At the r²SCAN level, a (11-20)-oriented GaAl2GeSiAs3 surface (space group R3m) shows an ionization energy of 5.19 eV.
According to r²SCAN, the (110) surface of Cd2P5 (space group F-43m) has an ionization energy of 5.45 eV.
According to r²SCAN, a (0001)-oriented Ba2Al2Si2O8Te surface (space group R-3) has an ionization energy of 5.37 eV.
At the r²SCAN+rVV10 level, the (001) surface of RbCuTe (space group P4/nmm) shows an ionization energy of 1.58 eV.
At the r²SCAN level, the (110) surface of Na2Mo2O7 (space group C2/m) shows an ionization energy of 7.83 eV.
At the r²SCAN level, a (121)-oriented CoScO3 perovskite surface (non-spin-polarized) shows an ionization energy of 5.89 eV.
According to r²SCAN, a (010)-oriented Pb2InTe2I surface (space group Cmcm) has an ionization energy of 4.13 eV.
At the r²SCAN+rVV10 level, the (100) surface of TaVO5 (space group Pnma) shows an ionization energy of 8.56 eV.
According to r²SCAN+rVV10, a (100)-oriented Zn5In4Ga4S17 surface (space group I-4) has an ionization energy of 6.63 eV.
According to r²SCAN, a (111)-oriented Cs2SiI6 surface (space group Fm-3m) has an ionization energy of 5.62 eV.
According to r²SCAN, the (100) surface plane of Mg3(SO4)2(SeO4) (space group I4_1/amd) has an ionization energy of 8.24 eV.
According to r²SCAN, a (100)-oriented CaSi4O9 surface (space group P-1) has an ionization energy of 5.39 eV.
According to r²SCAN+rVV10, a (0001)-oriented SnSbSe2I surface (space group P321) has an ionization energy of 5.55 eV.
According to r²SCAN+U+rVV10, a (0001)-oriented Mn13Ge2I24 surface (space group P-3) has an ionization energy of 5.48 eV.
According to r²SCAN+rVV10, the (102) surface of Al4GeSb2Te (space group I-42m) has an ionization energy of 5.12 eV.
According to r²SCAN, the (010) surface plane of BiSbO4 (bismuth antimonate) (space group Pnna) has an ionization energy of 5.59 eV.
At the r²SCAN+U+rVV10 level, the (0001) surface plane of Cr9Si2O15(CH3)2(BO3) (space group P-3) shows an ionization energy of 7.06 eV.
According to r²SCAN, a (010)-oriented Cs2PbS3 surface (space group C2/m) has an ionization energy of 5.33 eV.
At the r²SCAN+rVV10 level, a (001)-oriented CaSnTe2 surface (space group P4/nmm) shows an ionization energy of 4.25 eV.
According to r²SCAN, a (11-20)-oriented ordered AlAs0.5P0.5 surface (space group P3m1) has an ionization energy of 5.71 eV.
At the GGA-PBEsol level, the (20-1) surface of PtGe3O8 (space group C2/m) shows an ionization energy of 6.95 eV.
According to r²SCAN+rVV10, the (102) surface of Al4GeSiTe2 (space group I-42m) has an ionization energy of 5.15 eV.
At the r²SCAN level, a (001)-oriented BaSrCeO4 surface (space group Pnma) shows an ionization energy of 4.58 eV.
According to r²SCAN, a (100)-oriented SrLaZnNbO6 surface (space group P2_1) has an ionization energy of 6.38 eV.
According to r²SCAN, a (100)-oriented NaLi5Cu4Be5Sn4SiS20 surface (space group I-4) has an ionization energy of 5.56 eV.
According to r²SCAN, a (111)-oriented MgSi2O5 surface (space group Cmme) has an ionization energy of 7.70 eV.
According to r²SCAN, a (310)-oriented AlSi2C2N surface (space group Cmc2_1) has an ionization energy of 5.46 eV.
At the r²SCAN+D4 level, the (0001) surface plane of Sb2Te3 (antimony telluride) (space group P-3c1) shows an ionization energy of 4.97 eV.
According to r²SCAN, the (011) surface of CsRbF2 (space group Pnma) has an ionization energy of 5.56 eV.
According to r²SCAN, the (110) surface of K2PdAs2S5 (space group Cmcm) has an ionization energy of 4.18 eV.
At the r²SCAN+rVV10 level, the (110) surface of CuAlTe2 (space group I-42d) shows an ionization energy of 5.19 eV.
According to r²SCAN, a (110)-oriented K2La(NO3)5·2H2O surface (space group Fdd2) has an ionization energy of 7.30 eV.